Computed values

PBEsol run on In diffusion along the Σ5 (310)[001] symmetric tilt grain boundary in fcc Cu (remark: the same calculation in r2SCAN missed its lab check) finished: In_Cu–V_Cu pair migration barrier along [001] = 1.53 eV, In_Cu–V_Cu pair migration barrier along [1-30] = 1.55 eV, In interstitial(cy) migration barrier along [001] = 1.36 eV, In interstitial(cy) migration barrier along [1-30] = 1.46 eV